transition-state theory on HSE06-D3(BJ)//r²SCAN+rVV10 run on a-SiO2 slab with 4.1 surface OH per nm², Mo(CO)6 adsorbed on a full inhibitor layer of butyltrihydroxysilane (bound by Si(nBu)(OH)3 + H* → SiC4H11O2* + H2O; 2.8 per nm²), supercell area of 1.45 nm² (remark: not checked against measurements; one patch of a glass that a learned potential made; the slab has a lower form; with estimated vibrations) finished: Ea(molecular desorption, 250 °C) in the Arrhenius rate law = 0.60 eV, lg(k_des/s⁻¹), molecular desorption, T = 150 °C = 9.2, lg(k_des/s⁻¹), molecular desorption, T = 250 °C = 10.6, lg(k_des/s⁻¹), molecular desorption, T = 350 °C = 11.5
transition-state theory on optB88-vdW//r²SCAN+rVV10 run on β-Si3N4(0001) (surface groups per nm²: 6.0 Si-H, 6.0 NH), HfCl4 adsorbed, supercell area of 1.50 nm² (remark: not checked against measurements) finished: Ea(molecular desorption, 250 °C) in the Arrhenius rate law = 0.63 eV, lg(k_des/s⁻¹), molecular desorption, T = 150 °C = 8.8, lg(k_des/s⁻¹), molecular desorption, T = 250 °C = 10.3, lg(k_des/s⁻¹), molecular desorption, T = 350 °C = 11.2, lg(k_des/s⁻¹), molecular desorption, T = 450 °C = 11.9
transition-state theory on r²SCAN+rVV10 run on clean (0001) facet of Ru, RuO4 adsorbed on a full inhibitor layer of butanal (bound by butanal → C4H7O* + ½ H2; 3.8 per nm²), less one molecule per cell,, supercell area of 1.57 nm² (remark: not checked against measurements; with estimated vibrations) finished: Ea(molecular desorption, 250 °C) in the Arrhenius rate law = 4.32 eV, log10 of the pre-exponential factor for molecular desorption in s⁻¹ at 250 °C = 17.7, lg(k_des/s⁻¹), molecular desorption, T = 150 °C = -33.7, lg(k_des/s⁻¹), molecular desorption, T = 250 °C = -23.9, lg(k_des/s⁻¹), molecular desorption, T = 350 °C = -17.2
transition-state theory on optB88-vdW//r²SCAN+rVV10 run on bare W(110), HfCl4 adsorbed on a full inhibitor layer of CF3COOH (bound by CF3COOH → C2OF3* + O* + ½ H2; 3.4 per nm²), less one molecule per cell,, 1.48 nm² cell (remark: not checked against measurements; with estimated vibrations) finished: Ea(molecular desorption, 250 °C) in the Arrhenius rate law = 1.17 eV, lg(k_des/s⁻¹), molecular desorption, T = 150 °C = 4.3, lg(k_des/s⁻¹), molecular desorption, T = 250 °C = 7.0, lg(k_des/s⁻¹), molecular desorption, T = 350 °C = 8.8
transition-state theory on rev-vdW-DF2//r²SCAN+rVV10 run on a-Al2O3 slab with 7.2 surface OH per nm², CF3C2H4SH adsorbed, supercell area of 1.11 nm² (remark: not checked against measurements; one patch of a glass that a learned potential made; the slab has a lower form) finished: Ea(molecular desorption, 250 °C) in the Arrhenius rate law = 0.73 eV, lg(k_des/s⁻¹), molecular desorption, T = 150 °C = 9.3, lg(k_des/s⁻¹), molecular desorption, T = 250 °C = 11.0, lg(k_des/s⁻¹), molecular desorption, T = 350 °C = 12.1, lg(k_des/s⁻¹), molecular desorption, T = 450 °C = 12.9